Computed values

crystal  symmetry  system  method  remark  largest spin moment on one atom [μB]
SnGeSe₂  -  V_Ge× defect (site 1 of 2) in a sheet, 32-atom supercell  HSE06  -  0.321
yttrium iron fluoride YFeF₆  Fm-3m  (001) slab, thickness t = 8.2 Å  TASK  -  4.360
Sc3Ti2TaN6  C2/m  V substituting for Ti, 1 in 6  r²SCAN  doubtful  1.676
EuFCl  P4/nmm  (100) slab, thickness t = 8.0 Å  HSE06  -  6.730